DFT results

Au4Cu3 (I4/mmm) / optPBE-vdW / average DOS within approximately ±0.2 eV of the Fermi level: 0.292 states/eV per atom
CuPd4Sn (C2/m), (010)-oriented surface, 17.2 Å thick film / r2SCAN / average DOS within approximately ±0.2 eV of the Fermi level: 0.435 states/eV per atom
CuPbY, (10-10) thin film, approximately 8 Å thick, with Ag on the outermost Cu sites / r2SCAN / average DOS within approximately ±0.2 eV of the Fermi level: 0.564 states/eV per atom
Co2Hf2Ir, (100) thin film, slab thickness of about 10 Å, surface indexed in the ordered cell / LDA / average DOS within approximately ±0.2 eV of the Fermi level: 1.083 states/eV per atom / spin polarization near EF: -26.23 % / maximum site-projected spin moment: 1.158 μB
BiCuZn (F-43m) / r²SCAN+SOC / average DOS within approximately ±0.2 eV of the Fermi level: 0.273 states/eV per atom / mean Fermi velocity ⟨vF⟩: 9.827 10⁵ m/s
Al2Co3Mo (P4/mmm), (101)-oriented surface, 5.2 Å thick film / r2SCAN / average DOS within approximately ±0.2 eV of the Fermi level: 0.654 states/eV per atom
Ag5Cu (Amm2), (010)-oriented surface, 4.2 Å thick film / HSE12 / average DOS within approximately ±0.2 eV of the Fermi level: 0.225 states/eV per atom
AuHf2Pt (P2_1/m) / r²SCAN+SOC / average DOS within approximately ±0.2 eV of the Fermi level: 0.535 states/eV per atom
NSc2 (P6_3mc), (11-20)-oriented surface, 4.8 Å thick film / HISS / average DOS within approximately ±0.2 eV of the Fermi level: 0.568 states/eV per atom
Ta2Cr (I4/mmm), (001) surface, 4.8 Å film / r²SCAN+rVV10 / average DOS within approximately ±0.2 eV of the Fermi level: 0.737 states/eV per atom
Ti2VMoC4 (R3m), (11-20) surface, 6.0 Å film / PBEsol / average DOS within approximately ±0.2 eV of the Fermi level: 0.519 states/eV per atom
AgAl (P4/mmm), (100)-oriented surface, 7.1 Å thick film / r2SCAN (remark: doubtful) / average DOS within approximately ±0.2 eV of the Fermi level: 0.337 states/eV per atom
NiPtSb4 (P2/m), (110)-oriented surface, 12.6 Å thick film / HSE06 / average DOS within approximately ±0.2 eV of the Fermi level: 0.196 states/eV per atom
Y2InN (Cmcm), (001) surface, 4.8 Å film / HSE06 / average DOS within approximately ±0.2 eV of the Fermi level: 0.371 states/eV per atom
Sn2V, (0001) thin film, approximately 7 Å thick, with Pb on the outermost Sn sites / TASK (remark: doubtful) / average DOS within approximately ±0.2 eV of the Fermi level: 0.447 states/eV per atom / spin polarization near EF: -20.16 %
CaLa2PdPt2Sn3 (Amm2), (110)-oriented surface, 7.9 Å thick film / HISS (remark: doubtful) / average DOS within approximately ±0.2 eV of the Fermi level: 0.425 states/eV per atom